cubic HgPb$_7$ intermetallic (Fm-3m) / r²SCAN / principal plasma energy ratio ħω_p,mid/ħω_p,max: 1 / fraction of incident solar radiation absorbed by a flat surface: 21 % / visible light transmission (VLT) at 10 nm film thickness: 15 % / −ε$_1$/ε$_2$ at 532 nm: 0.77 / optical reflectance for 532 nm light: 72 % / ΔR between polarizations at 532 nm: 0 points
hexagonal dihafnium selenide (P6$_3$/mmc) / r²SCAN / principal plasma energy ratio ħω_p,mid/ħω_p,max: 1 / fraction of incident solar radiation absorbed by a flat surface: 55 % / visible light transmission (VLT) at 200 nm film thickness: 0.00 % / −ε$_1$/ε$_2$ at 555 nm: 0.00 / optical reflectance for 555 nm light: 46 % / ΔR between polarizations at 555 nm: 6 points
hexagonal Y$_3$Ge$_3$Si$_2$ (P-62m) / r²SCAN / principal plasma energy ratio ħω_p,mid/ħω_p,max: 0.98 / fraction of incident solar radiation absorbed by a flat surface: 43 % / visible light transmission (VLT) at 200 nm film thickness: 0.00 % / −ε$_1$/ε$_2$ at 555 nm: 0.00 / optical reflectance for 555 nm light: 54 % / ΔR between polarizations at 555 nm: 5 points
orthorhombic Ti$_3$Au intermetallic (Cmcm) / r²SCAN / principal plasma energy ratio ħω_p,mid/ħω_p,max: 0.98 / fraction of incident solar radiation absorbed by a flat surface: 42 % / visible light transmission (VLT) at 10 nm film thickness: 23 % / −ε$_1$/ε$_2$ at 633 nm: 0.07 / optical reflectance for 633 nm light: 57 % / ΔR between polarizations at 633 nm: 4 points